According to PBEsol, Mg6BiAs3 (space group Cm) has a mean Bi–neighbor distance (7 nearest neighbors) of 2.953 Å and a mean As–neighbor distance (7 nearest neighbors) of 2.803 Å.